Computed values

## rhombohedral V2NH [R-3m]
GGA-PBEsol results
energy of formation: -0.9 eV per atom

## orthorhombic Au8GeS6 [Pna21]
r2SCAN meta-GGA results
energy of formation: -0.1 eV per atom

## monoclinic La2Ni2O5 [C2/c]
r2SCAN+U results
energy of formation: -2.6 eV per atom

## monoclinic Ni3(AsO4)2
r2SCAN+U results
energy of formation: -1.4 eV per atom
experimental value: Ni3(AsO4)2 (phase not stated): formation enthalpy -1849.3 kJ/mol (298.15 K)

## ScMoO4 [P-1]
r2SCAN meta-GGA results
energy of formation: -2.8 eV per atom

## spinel MgRh2O4 [Fd-3m]
r2SCAN+U results
energy of formation: -1.6 eV per atom

## orthorhombic Mg2GaSbN4 [Pmn21]
r2SCAN meta-GGA results
energy of formation: -0.6 eV per atom

## CdSb2O6 [P-31m]
r2SCAN+rVV10 results
energy of formation: -1.6 eV per atom

## Sc4O [Cmce]
GGA-PBEsol results
energy of formation: -1.2 eV per atom

## tetragonal Zr4TcZn3 [P4/mmm]
r2SCAN meta-GGA results
energy of formation: -0.4 eV per atom

## rhombohedral CrGeS3 [R-3]
r2SCAN+rVV10 results
energy of formation: -0.7 eV per atom

## MgHfN2 [I41/amd]
HSE06 hybrid DFT results
energy of formation: -1.5 eV per atom

## monoclinic MnNi5 [C2/m]
r2SCAN meta-GGA results
energy of formation: -0.1 eV per atom

## trigonal Tl2WO4 [P-3m1]
r2SCAN+rVV10 results
energy of formation: -1.8 eV per atom
experimental value: Tl2WO4 (phase not stated): formation enthalpy -1159 kJ/mol (298 K)

## NaCl-type CeO
r2SCAN meta-GGA results
energy of formation: -3.1 eV per atom

## orthorhombic Cu2SiSeS2 [Imm2]
r2SCAN+rVV10 results
energy of formation: -0.5 eV per atom

## orthorhombic Li3Zn2F7 [Cmc21]
r2SCAN meta-GGA results
energy of formation: -2.9 eV per atom

## TmCrO4 [I41/amd]
r2SCAN+U results
energy of formation: -2.8 eV per atom

## trigonal Au2ZnAl2 [P-3m1]
r2SCAN meta-GGA results
energy of formation: -0.4 eV per atom

## orthorhombic Cu3PS4 [Pmn21]
GGA-PBEsol results
energy of formation: -0.3 eV per atom

## orthorhombic NaCuSn2 [Cmcm]
r2SCAN meta-GGA results
energy of formation: -0.1 eV per atom

## orthorhombic Ca3Mn2O7 [Cmc21]
r2SCAN+U results
energy of formation: -2.7 eV per atom

## monoclinic Sr7W4O19 [C2/m]
r2SCAN+rVV10 results
energy of formation: -3.0 eV per atom

## cubic Ca6ZrS8 [Fm-3m]
r2SCAN meta-GGA results
energy of formation: -2.3 eV per atom

## trigonal Mg2ZnP2 [P3m1]
r2SCAN meta-GGA results
energy of formation: -0.6 eV per atom

## Ti2Bi [I4/mmm]
r2SCAN meta-GGA results
energy of formation: -0.2 eV per atom

## Mg3Rh4B2 [P2/m]
r2SCAN meta-GGA results
energy of formation: -0.6 eV per atom

## Sr4Ti5Si4O22 [C2/m]
r2SCAN meta-GGA results
energy of formation: -3.3 eV per atom

## triclinic Zr7N8 [P-1]
r2SCAN meta-GGA results
energy of formation: -1.9 eV per atom

## triclinic Y4NiMn3O12 [P-1]
r2SCAN meta-GGA results
energy of formation: -2.9 eV per atom

## monoclinic IrMoO6 [P21/c]
r2SCAN meta-GGA results
energy of formation: -1.3 eV per atom

## tetragonal Na2MgSnTe4 [I-42m]
r2SCAN+rVV10 results
energy of formation: -0.8 eV per atom